ordered Ge0.5Si0.5O2 [C2221, #20] | PBE | theoretical band gap: 4.22 eV
silver bismuth disulfide [R-3m, #166], (11-20) surface plane, 8.0 Å thin film | HSE06@PBE | theoretical lowest direct band-gap energy E_dir: 1.510 eV
ordered Mg0.6Zn0.4O [C2/m, #12], point defect Va_O[0] (next to 2 Mg and 4 Zn), 30-atom host supercell | PBE | theoretical maximum gap around the Fermi energy: 1.890 eV | theoretical HOMO-LUMO gap: 1.890 eV
ordered Mg0.75Zn0.25S [Pm-3m, #221] | HSE03 | theoretical maximum gap around the Fermi energy: 0.996 eV | theoretical HOMO-LUMO gap: 0.996 eV
magnesium metal [Fm-3m, #225], point defect Va_Mg[0], 36-atom host supercell | LAK | density of states within about 0.4 eV of the Fermi energy: 0.422 states/eV per atom
ordered MgSe0.25Te0.75 [P3m1, #156], (11-20) surface plane, 6.8 Å thin film | PBE | theoretical lowest direct band-gap energy E_dir: 2.611 eV
elemental silicon-I, (110) surface plane, d_slab = 7.7 Å, hydrogen termination | LDA | valence band maximum below the vacuum level: 4.87 eV
iron(II) chloride [P42/mnm, #136], (100) surface plane, 5.9 Å thin film | PBE (remark: not the ground state) | electron spin polarization in an energy window around EF: -100 % | largest atomic spin magnetic moment: 3.400 μ_B
indium monoiodide [Cmcm, #63], (001) surface plane, 11.7 Å thin film | PBEsol | surface formation energy: 0.19 J/m2
Se1 Te1 [P4/mmm, #123], (110) surface plane, 11.5 Å thin film | PBEsol | surface formation energy: 0.25 J/m2
Pd2 Rh1 [P-3m1, #164], (0001) surface plane, 13.5 Å thin film | PBEsol | density of states within about 0.2 eV of the Fermi energy: 2.007 states/eV per atom
ordered Cd0.5Zn0.5S [P63mc, #186], (10-10) surface plane, 10.4 Å thin film | PW91 (remark: doubtful: it includes the strain energy of another functional's geometry) | surface formation energy: 0.49 J/m2
Al1 Co2 Ti1 [P4/mmm, #123], (110) surface plane, 8.3 Å thin film | PBEsol | work function: 4.58 eV
Sb2SeTe2 [Pm], sheet, 1 layer | PBE+D3(BJ) (remark: doubtful) | valence band maximum below the vacuum level: 5.08 eV
R8 Ge [R-3], B substituting for Ge (site 2 of 2), 1 in 32 | r2SCAN | cell length a: 9.749 angstrom | c lattice constant: 5.899 angstrom | average distance from the dopant site to its 4 nearest neighbors: 2.162 angstrom | atomic volume change ΔΩ/Ω0: -3.054 %
InAlO3 [P63/mmc], neutral Al vacancy, 30-atom cell | PBEsol | average outward relaxation of the first-neighbor shell around the defect: 0.195 angstrom | maximum host-atom displacement: 0.248 angstrom
Al4 Co2 Cu1 Ni1 Ru4 [C2/m, #12] | LDA (remark: doubtful: it includes the strain energy of another functional's geometry) | formation energy: -0.27 eV per atom
ordered Si2Sn0.5Ge0.5C [I-4, #82] | LDA | formation energy: 0.24 eV per atom
C4 Si1 [R-3m, #166], (10-11) surface plane, 7.1 Å thin film | HSE06 | work function: 5.51 eV
zinc blende aluminium phosphide, (110) surface plane, 15.6 Å thin film | PET-MAD-S 1.6 (machine-learned potential) | surface formation energy: 0.98 J/m2
Cd1 O4 Pb1 Zn1 [Pmma, #51] | HSE06 | theoretical band gap: 1.10 eV
ordered Al0.25Ga0.75As [Cm, #8], (010) surface plane, 7.9 Å thin film | HSE06@PBE | CBM depth below vacuum: 3.56 eV
MgSiSb2 [Pna21], (010) surface, 9.0 Å film | PBE | theoretical band gap: 0.82 eV
C2 Mo1 Si1 [R3m, #160] | r2SCAN | density of states within about 0.4 eV of the Fermi energy: 0.440 states/eV per atom